DFT results

Within PBEsol on r2SCAN geometries, Zn solute atom at an Cd lattice site, coherent TB on (111), in cadmium(II) telluride (CdTe) (F-43m) (a rotation twin, charge 0) (remark: not checked against measurements) is found to have a segregation energy at the site closest to the fault plane (negative = bound) of 0.009 eV and an E_seg at the most stable site near the fault, negative for binding of 0.000 eV.
Within DFT (r2SCAN), N substituting for C at the (110) antiphase boundary in carborundum (SiC) (F-43m) (after sliding sideways from the ideal structure, charge +1) (remark: not checked against measurements; the reference site may not be converged) is found to have a segregation energy at the site closest to the fault plane (negative = bound) of 0.723 eV and an E_seg at the most stable site near the fault, negative for binding of -0.057 eV.
Within BEEF-vdW on rescaled rev-vdW-DF2 geometries, the Al_Zr defect 4.3 Å beneath the Si-terminated (021) surface of ZrSi₂ (axes c < a < b) (remark: the same calculation in rev-vdW-DF2 missed its lab check on pure metals; reference state: metastable, as a structure with a displaced host atom lies lower) is found to have an energy of segregation from the corresponding site 4.6 Å deep to this site (negative if favorable) of 0.10 eV.
Within RPBE on rescaled rev-vdW-DF2 geometries, Co in place of one Ta atom 2.2 Å below the Ta(110) surface (remark: the same calculation in rev-vdW-DF2 missed its lab check on pure metals; its moment differs between functionals, so its structure may too; reference state: a lower magnetic state may have been missed) is found to have an energy of segregation from the corresponding site 4.6 Å deep to this site (negative if favorable) of 0.27 eV.
Bi solute atom at an Si lattice site, coherent TB on (111), in elemental silicon (Si) (Fd-3m) (charge +1) was studied in HSE06 on r2SCAN geometries (VASP) (remark: not checked against measurements), where its segregation energy at the site closest to the fault plane (negative = bound) equals -0.063 eV.
Substitutional W on the Ta site at a stacking fault on the (0001) plane in tantalum disilicide (TaSi₂) (P6₂22) (with a shift of 1/6[2-1-10]) was studied in DFT (r2SCAN) (remark: not checked against measurements), where its segregation energy at the site closest to the fault plane (negative = bound) equals -0.002 eV, its E_seg at the most stable site near the fault, negative for binding equals -0.076 eV and its change in fault energy per 1% of sites, estimated for a dilute random solid solution equals -1.8 mJ/m².
Within RPBE on r2SCAN geometries, Pd on Ru's site at the I1 stacking fault on (0001) in Ru (P63/mmc) (remark: not checked against measurements; the reference site may not be converged) is found to have a segregation energy at the site closest to the fault plane (negative = bound) of -0.272 eV.
Within PBEsol on r2SCAN geometries, Rh-site Au at the (111) ISF in metallic rhodium (Rh) (Fm-3m) (remark: not checked against measurements) is found to have a segregation energy at the site closest to the fault plane (negative = bound) of -0.023 eV.
The Te vacancy at the (111) coherent twin boundary in zinc telluride (ZnTe) (F-43m) (a rotation twin, charge 0) was studied in DFT (r2SCAN) (remark: not checked against measurements), where its segregation energy at the site closest to the fault plane (negative = bound) equals -0.003 eV and its E_seg at the most stable site near the fault, negative for binding equals -0.004 eV.
Iron interstitial at a coherent twin boundary (CTB) lying on (111) in germanium (Ge) (Fd-3m) (charge 0) was studied in r2SCAN (VASP) (remark: not checked against measurements), where its segregation energy at the lowest-energy site in the fault (negative = bound) equals -0.141 eV.
P on O's site at the I1 stacking fault on (0001) in ZnO (P63mc) (charge -1) was studied in DFT (r2SCAN) (remark: not checked against measurements), where its dopant segregation energy at the site closest to the fault plane, taken from the side of the polar fault with the lower dopant energy, negative values meaning segregation is favored equals -0.049 eV.
Cl on Se's site at the intrinsic stacking fault on (111) in ZnSe (F-43m) (charge +1) was studied in HSE06 on r2SCAN geometries (remark: not checked against measurements), where its dopant segregation energy at the site closest to the fault plane, taken from the side of the polar fault with the lower dopant energy, negative values meaning segregation is favored equals -0.006 eV and its minimum segregation energy over sites near the planar fault, for the side of the polar fault on which the defect has the lower energy, negative if bound to the fault equals -0.012 eV.
Within DFT (r2SCAN), interstitial Cu at the antiphase boundary on (110) in AlAs (F-43m) (after sliding sideways from the ideal structure, charge +1) (remark: not checked against measurements) is found to have a segregation energy at the lowest-energy site in the fault (negative = bound) of -0.208 eV.
Within DFT (r2SCAN), As solute atom at an Cu lattice site, coherent TB on (111), in copper (Cu) (Fm-3m) (remark: not checked against measurements) is found to have a segregation energy at the site closest to the fault plane (negative = bound) of -0.077 eV.
Interstitial He at the inversion domain boundary of the type IDB* on (10-10) in AlN (P63mc) (charge 0) was studied in DFT (r2SCAN) (remark: not checked against measurements), where its segregation energy at the lowest-energy site in the fault (negative = bound) equals -0.305 eV.
Within DFT (r2SCAN), Be on Ga's site at the intrinsic stacking fault on (111) in GaN (F-43m) (charge -1) (remark: not checked against measurements) is found to have a dopant segregation energy at the site closest to the fault plane, taken from the side of the polar fault with the lower dopant energy, negative values meaning segregation is favored of 0.096 eV and a minimum segregation energy over sites near the planar fault, for the side of the polar fault on which the defect has the lower energy, negative if bound to the fault of 0.000 eV.
Au solute atom at an Nb lattice site, coherent TB on (112), in niobium metal (Nb) (Im-3m) (after sliding sideways from the ideal structure) was studied in DFT (r2SCAN) (remark: not checked against measurements), where its segregation energy at the site closest to the fault plane (negative = bound) equals -0.007 eV.
Al solute atom at an W lattice site, coherent TB on (112), in wolfram (W) (Im-3m) was studied in DFT (r2SCAN) (remark: not checked against measurements), where its segregation energy at the site closest to the fault plane (negative = bound) equals 0.076 eV and its E_seg at the most stable site near the fault, negative for binding equals -0.174 eV.
Ga-site Sb at the (111) ISF in gallium(III) antimonide (GaSb) (F-43m) (charge 0) was studied in DFT (r2SCAN) (remark: not checked against measurements), where its segregation energy at the site closest to the fault plane (negative = bound) equals -0.220 eV and its change in fault energy per 1% of sites, estimated for a dilute random solid solution equals -3.0 mJ/m².
Within DFT (r2SCAN), Hf substituting for Ru at the (110) antiphase boundary in ruthenium monoaluminide (RuAl) (Pm-3m) (with a shift of 1/2[1-11], after sliding sideways from the ideal structure) (remark: not checked against measurements) is found to have a segregation energy at the site closest to the fault plane (negative = bound) of 0.120 eV and an E_seg at the most stable site near the fault, negative for binding of -0.028 eV.
Within HSE06 on r2SCAN geometries (VASP), As-site Ge at the (111) ISF in gallium(III) arsenide (GaAs) (F-43m) (charge -1) (remark: not checked against measurements; uncertain by about 0.005 eV from the potential step across the fault) is found to have a dopant segregation energy at the site closest to the fault plane, taken from the side of the polar fault with the lower dopant energy, negative values meaning segregation is favored of 0.016 eV and a minimum segregation energy over sites near the planar fault, for the side of the polar fault on which the defect has the lower energy, negative if bound to the fault of 0.006 eV.
Sn in place of one Pt atom 1.0 Å below the Si-terminated PtSi(011) surface (axes b < a < c, Sn relaxes off the site) was studied in rev-vdW-DF2 (remark: this method missed its lab check on pure metals; reference state: metastable, as a structure with a displaced host atom lies lower), where its energy of segregation from the corresponding site 4.0 Å deep to this site (negative if favorable) equals -2.70 eV.
Within PBEsol on r2SCAN geometries, N on Si's site at the stacking fault on (110) in MoSi2 (I4/mmm) (with a shift of 1/4[1-11]) (remark: not checked against measurements; a lower structure may be missing) is found to have a segregation energy at the site closest to the fault plane (negative = bound) of -0.002 eV and an E_seg at the most stable site near the fault, negative for binding of -0.273 eV.
Within DFT (r2SCAN), helium interstitial at a coherent twin boundary (CTB) lying on (111) in indium(III) arsenide (InAs) (F-43m) (a rotation twin, charge 0) (remark: not checked against measurements) is found to have a segregation energy at the lowest-energy site in the fault (negative = bound) of -0.164 eV.